Calculated properties

crystal	space group	system	theory	remark	result
RhScSn	P6̄2m	-	r2SCAN	-	formation energy -0.90 eV per atom
C₈H₁₆N₂O₄	P2₁	-	r2SCAN+rVV10	-	me* 4.60 m0
CaCl₂CsH	P4/mmm	-	r2SCAN+rVV10	-	formation energy -1.98 eV per atom
O₆SbSnTl	P4₂nm	-	r2SCAN	-	elastic tensor component C11 220 GPa; elastic tensor component C12 157 GPa; elastic tensor component C13 141 GPa; elastic tensor component C33 381 GPa; elastic tensor component C44 67.8 GPa; elastic tensor component C66 172 GPa
Tl2CoNp3O12	P-1	237Np Mössbauer spectrum	r2SCAN	-	average isomer shift relative to NpAl₂ -64 mm/s
NiAs-type BiNi	P6₃/mmc	-	r2SCAN	-	NN Ni–Ni separation 2.62 Å; minimum Ni–Bi interatomic distance 2.71 Å
Ni3Pt2Ga8	Cmmm	-	r2SCAN	-	formation energy -0.46 eV per atom
CoMg₆O₈V	P4/mmm	-	r2SCAN+U	-	minimum Co–O interatomic distance 2.09 Å; minimum Mg–O interatomic distance 2.10 Å; minimum V–O interatomic distance 2.12 Å
CsO₆SV	Pbcm	-	r2SCAN	-	volume 16.4 Å^3/atom
AlCuFeO₄	P4₁22	-	r2SCAN+U	-	bulk modulus 183 GPa
Pd₂Pt₃Ti₄	C2/m	-	r2SCAN	-	electron occupation of the 3d subshell per titanium atom 2.8; titanium 3d band centre (filled states only, Fermi level at zero) -2.18 eV; electron occupation of the 4d subshell per palladium atom 9.2; palladium 4d band centre (filled states only, Fermi level at zero) -3.75 eV; electron occupation of the 5d subshell per platinum atom 8.9; platinum 5d band centre (filled states only, Fermi level at zero) -3.97 eV
Pd₄SiY	Cmmm	-	r2SCAN	-	electron occupation of the 4d subshell per yttrium atom 1.8; yttrium 4d band centre (filled states only, Fermi level at zero) -2.99 eV; electron occupation of the 4d subshell per palladium atom 9.3; palladium 4d band centre (filled states only, Fermi level at zero) -3.37 eV; electron occupation of the 3p subshell per silicon atom 2.9; silicon 3p band centre (filled states only, Fermi level at zero) -4.04 eV
KNbO₅Sr₂	Immm	-	r2SCAN	-	hole effective mass along b 1.4 m0; effective mass of holes in the c direction 12 m0; hole effective mass along the a axis 17 m0
C₁₄H₈F₁₆I₂N₂	P1̄	-	r2SCAN+rVV10	-	Vzz(N) -7.29 ×10²¹ V/m²; (Vxx − Vyy)/Vzz at the N site 0.07; abs(CQ) for N 3.60 MHz; maximum nitrogen nuclear quadrupole resonance (NQR) frequency 2.77 MHz; Vzz(I) 126 ×10²¹ V/m²; (Vxx − Vyy)/Vzz at the I site 0.03
RuIrGe2	Pmc21	-	r2SCAN	-	elastic tensor component C11 272 GPa; elastic tensor component C12 119 GPa; elastic tensor component C13 146 GPa; elastic tensor component C22 345 GPa; elastic tensor component C23 193 GPa; elastic tensor component C33 365 GPa
As₅HfY₄	I4/m	-	r2SCAN	-	lightness (L*) 68; a* value -2; color parameter b* 0.00; chroma C* 2
B₆Pr₂Re₃	C2/c	-	r2SCAN	-	mean Bader effective charge QB of Pr 1.51 e; mean Bader effective charge QB of Re 0.17 e; mean Bader effective charge QB of B -0.59 e
BiGa₂O₈Ru	Cmmm	-	r2SCAN shifted to the HSE06 gap	-	index of refraction along a at a wavelength of 589 nm 3.56; refractive index along the b axis at 589 nm 2.81; real part of the refractive index for E ∥ c at 589 nm 3.29
Cu2CoO4	Fd-3m	-	r2SCAN+U	One compound that might be among its lowest competing phases, Cu5Co19O32 (structure by analogy, space group R3m, with 56 atoms in its primitive cell), went uncalculated, so the energy above the hull may be too low	E above hull 19 meV atom⁻¹
Cu₂FeO₄	Imma	-	r2SCAN+U	-	rate of change of the band gap with pressure -6.6 meV/GPa; calculated ∂Eg/∂(ln V) 1.13 eV; calculated dE_g^dir/d ln V -0.63 eV; logarithmic volume derivative of the magnetic moment 0.08; bulk modulus of elasticity 171 GPa
Ge₂Ir₂Sr₃	Pbcm	-	r2SCAN	-	partial DOS of Sr 4d states at EF per eV and Sr atom 0.26; partial DOS of Ir 5d states at EF per eV and Ir atom 0.45; partial DOS of Ge 4s states at EF per eV and Ge atom 0.014; partial DOS of Ge 4p states at EF per eV and Ge atom 0.45
Cs₄F₂O	Pbam	-	r2SCAN+rVV10 shifted to the HSE06 gap	-	optical absorption edge at 1 μm⁻¹ (direct transitions only) 3.56 eV; calculated energy difference ΔE (absorption onset minus band gap) 0.31 eV; optical absorption edge at 10 μm⁻¹ (direct transitions only) 4.08 eV; absorption coefficient at 589 nm from direct transitions 0.00 per μm; photovoltaic efficiency limit of a 0.5 μm film from direct optical transitions 1.1 %
Cs2TcF6	P-3m1	-	r2SCAN	-	largest sphere-integrated spin magnetic moment 1.73 Bohr magnetons
La2Mg4NiAg	Amm2	-	r2SCAN	-	DOS at the Fermi level 0.49 per eV per atom